ScGa3O6 (R3) by SCAN (remark: doubtful: it includes the strain energy of another functional's geometry) => energy of mixing from Sc2O3 and Ga2O3 in the R-3 structure 34.04 meV/atom